Calculations on MnHf6Si2 in P-62m with r²SCAN yield a T_C of 310 K, a spin stiffness D of 489 meV Å² and an exchange stiffness constant A_ex of 2.9 pJ/m.
With r²SCAN+U, we obtain for InEu3O in Pm-3m a T_C of 95 K, a magnetic transition temperature from mean-field theory (MFT) of 143 K, a Curie–Weiss temperature of 143 K and a bandwidth of the spin-wave dispersion of 20 meV.